Computed values

| crystal | space group | theory | remark | wavenumber of the highest-lying longitudinal polar phonon [cm-1] |
|---|---|---|---|---|
| Ba2GeTe2S2 | P21/m | r2SCAN and r2SCAN+rVV10 | - | 390 |
| CaMn2O2(PO4)2 | Fddd | r2SCAN+U and HSE06 | - | 1143 |
| ZnIn2O4 (zinc indate) | Pnma | r²SCAN | - | 732 |
| AgIn5S8 | F-43m | r²SCAN | - | 330 |
| TiAuIn | F-43m | r²SCAN | - | 213 |
| BiGa3(BO3)4 | R32 | r²SCAN | - | 1428 |
| CsBa2Nb3O10 | P4/mmm | r²SCAN | - | 947 |
| Sc2Se3 (scandium(III) selenide) | Fddd | r²SCAN | - | 306 |
| 4H-lead(II) iodide | - | r2SCAN and r2SCAN+rVV10 | - | 125 |
| CsErCdTe3 | Cmcm | r2SCAN and r2SCAN+rVV10 | - | 176 |
| CaCoOS | P63mc | r2SCAN and HSE06 | - | 658 |
| Ba3Ga2O6 | I4/mmm | r²SCAN | - | 636 |
| GeAs2 | Pbam | r2SCAN and r2SCAN+rVV10 | - | 300 |
| BaSrGeO4 | P212121 | r²SCAN | - | 813 |
| AlNb3(PO4)6 | R3 | r²SCAN | - | 1328 |
| orthoferrite SmFeO3 | Pnma | r2SCAN+U and HSE06 | - | 653 |
| ZnNiFe4O8 | R3m | r2SCAN+U and HSE06 | - | 684 |
| K7Ta(SO4)6 | R-3 | r²SCAN | - | 1266 |
| Tl4GeS4 | Cc | r2SCAN and r2SCAN+rVV10 | - | 391 |
| Pb3O2I2 | Pnma | r2SCAN and r2SCAN+rVV10 | - | 481 |
| Sb2Te5 | C2/m | r2SCAN and r2SCAN+rVV10 | - | 185 |
| SrFeTi(PO4)3 | R3c | r2SCAN+U and HSE06 | has imaginary modes | 1243 |
| Mg2MnVO6 | P1 | r2SCAN+U and HSE06 | - | 823 |
| Ni(C2H8N2)(C2O4) | C2/m | r2SCAN+rVV10 and HSE06 | - | 3482 |
| SrCuF6 | P-1 | r2SCAN and HSE06 | - | 656 |
| BaSc2(P2O7)2 | P-1 | r²SCAN | - | 1271 |
| Ag2P2O7 | C2/c | r2SCAN and HSE06 | - | 1208 |
| K2Cr3Cl2F6 | P21/c | r2SCAN+U and HSE06 | - | 568 |
| Cs4CaMg3F12 | R-3m | r²SCAN | - | 550 |
| SrNiF4 | Cmc21 | r2SCAN+U and HSE06 | - | 535 |
| BaSc2Si3O10 | P21/m | r²SCAN | - | 1099 |
| PrLuO3 perovskite | - | r²SCAN | - | 609 |